DFT results

According to RPBE, F$_{\mathrm{i}}$ in Ge (at the measured lattice, charge +1, C2 symmetry) has a mean distance from F to 2 Ge neighbours (for the defect's F, 64-site cell, one k-point) of 1.950 Å.